Simulation summary

compound & system & theory & remark & average ion-clamped dielectric constant ε_∞ \\
\hline
monoclinic (P21/c) ZrO2 with Sb on 12.5% of the cation sites and compensating vacancies on 3.12% of the O sites & stress-free, one quasi-random Zr28Sb4O62 cell & LDA & not checked against measurements & 5.59 \\
Sn-substituted Pca2₁ ZrO2, 3.12% of cation sites & no applied stress, one SQS realization with cell contents Zr31SnO64 & GGA-PBEsol & not checked against measurements & 5.51 \\
polar o-HfO2 with 6.25% of the cations replaced by B and 1.56% of the O sites left vacant as compensation & no applied stress, one SQS realization with cell contents Hf30B2O63 & GGA-PBEsol & not checked against measurements & 4.96 \\
polar orthorhombic (Pca21) Hf0.5Zr0.5O2 with Al on 12.5% of the cation sites and Nb on 12.5% of the cation sites & stress-free, one quasi-random Hf12Zr12Al4Nb4O64 cell & r2SCAN+rVV10 & not checked against measurements & 4.88 \\
charge-compensated Mn-doped tetragonal HfO2 (P42/nmc) with Mn on 3.12% of cation sites and vacancies on 1.56% of O sites & no applied stress, one SQS realization with cell contents Hf31MnO63 & r2SCAN+rVV10 & not checked against measurements; the cell is held, and may deform if free & 4.73 \\
tetragonal (P42/nmc) Hf0.5Zr0.5O2 with Al on 12.5% of the cation sites and compensating vacancies on 3.12% of the O sites & clamped to the polar phase's (111) plane at -2% biaxial strain, in its own lowest orientation, one quasi-random Hf14Zr14Al4O62 cell & r2SCAN+rVV10 & not checked against measurements; the tetragonal cell is distorted, and is tetragonal only on average & 4.68 \\
charge-compensated Sc-doped tetragonal HfO2 (P42/nmc) with Sc on 12.5% of cation sites and vacancies on 3.12% of O sites & no applied stress, one SQS realization with cell contents Hf28Sc4O62 & r²SCAN & not checked against measurements; the tetragonal cell is distorted, and is tetragonal only on average & 4.65 \\
monoclinic HfO2 in P21/c symmetry with an Zr fraction of 50% on the cation sites, dopants occupying neighbouring cation planes in turn, the planes normal to c of the polar phase & supercell of Hf16Zr16O64, σ_ij = 0 for all components & HSE & not checked against measurements & 4.39 \\